Calculations on a sheet of Pb2NBr with hybrid DFT (HSE06) yield an electron affinity of 4.58 eV.